Benchmark for Ba8Cu3In4N5 (Immm)

### Density
| source | value | notes |
|---|---|---|
| r2SCAN+rVV10 | 6.08 g/cm³ | calculated |
| experiment | 5.941 g/cm³ | orthorhombic, single crystal, from X-ray cell |